Calculated properties

Within DFT (r2SCAN), Ge2IrMg [No. 63] is found to have a shear modulus of elasticity of 60.5 GPa, an E of 156 GPa, a Poisson's ratio of 0.29, a mass per unit volume of 9.02 g/cm^3, a bulk modulus of elasticity of 125 GPa and an elastic anisotropy (universal index) of 0.46.

ordered Ag2Te0.5Se0.5 [No. 15] was studied in DFT (r2SCAN), where its density of states at the Fermi level equals 0.029 per eV per atom.

RbOH·H2O [No. 36] was studied in DFT (r2SCAN), where its C11 equals 54.3 GPa, its C12 equals 29.1 GPa, its C13 equals 9.7 GPa, its C22 equals 31.6 GPa, its C23 equals 10.5 GPa and its C33 equals 48.7 GPa.

Within DFT (r2SCAN), rock-salt GeSe [No. 225] is found to have a σ_abs/V for a small spherical nanoparticle in water at λ = 400–700 nm of 6.5 μm²/μm³ and a σ_abs/V for a small spherical nanoparticle in water at λ = 700–1350 nm of 1.4 μm²/μm³.